## Ti₄VGa₃ in I4/mmm, No. 139, Sn dopant on a Ga site (8-fold site), 1 of 12 replaced
r²SCAN results
lattice constant a: 4.386 Å
lattice constant c: 12.92 Å
mean distance from the doped site to its 8 nearest neighbours: 2.779 Å
change in volume per atom: 1.311 %

## Mg₂CdZn₂Te₅ in I4̄m2, No. 119, Ag dopant on a Mg site, 1 of 10 replaced
r²SCAN results
lattice constant a: 4.456 Å
lattice constant c: 32.05 Å
mean distance from the doped site to its 4 nearest neighbours: 2.782 Å
change in volume per atom: -0.282 %